DFT results

We ran DFT (r2SCAN) on cubic radium neptunium americium oxide (Ra2NpAmO6) (space group Fm-3m, cubic) and found that its formation energy per atom is -3.19 eV/atom.
When cubic palladium vanadium selenide (Pd3VSe4) (space group P-43m, cubic) is calculated with r²SCAN+rVV10, the calculated density is 5.90 g/cc.
We ran DFT (r2SCAN) on tetragonal PdInGa5 intermetallic (space group P4/mmm, tetragonal) and found that its L* is 94, its redness (a*) is 0.00, its CIELAB b* is 0.00 and its CIELAB chroma C* is 0.00.
When hexagonal Lu2O2Se (space group P63/mmc, hexagonal) is calculated with DFT (r2SCAN), the m_e* (DOS) is 0.47 mₑ, the N_c at 300 K is 8e+18 per cm³, the gap to the next-higher conduction band is 0.68 eV, the effective mass of holes is 0.90 mₑ, the hole density-of-states effective mass is 1.9 mₑ and the N_V (300 K) is 6.7e+19 per cm³.
When monoclinic Mg3ZnGa3 intermetallic (space group C2/m, monoclinic) is calculated with DFT (r2SCAN), the reflectance dip wavelength is 670 nm and the reflectance at the local minimum of the reflection spectrum is 59 %.
We ran DFT (r2SCAN) on hexagonal manganese palladium phosphide (MnPdP) (space group P-62m, hexagonal) and found that its mean atomic volume is 13.7 Å^3/atom.
When triclinic Li4MnVW2O12 (space group P1, triclinic) is calculated with r²SCAN+U, the formation energy per atom is -2.29 eV/atom.
We ran hybrid DFT (HSE06) on LaNiO3 (space group I4/mcm) and found that its largest magnitude of the magnetisation integrated over one Ni-centred atomic sphere is 1.18 μ_B.